Computed values

hexagonal N$_8$Pb$_3$Si$_3$ (space group P$\bar{6}$, no. 174) by PBEsol+D3 (remark: doubtful: the gap is so narrow that the bands may be inverted) → hole effective mass (harmonic mean over directions) 1.352 m₀
HgMoO4 (space group C2/c) by vdW-DF → hole effective mass (harmonic mean over directions) 1.377 m₀